Calculated properties

KAl2Br7(010) surface (space group P21/c), top layer 2 Br, then KBr2 by r2SCAN+rVV10 → direction-averaged surface stress (tensile positive) -0.1 N/m
MgNiO3 (space group Pnma), (100) surface, ending in 2 O over Mg by r2SCAN+U → direction-averaged surface stress (tensile positive) 0.0 N/m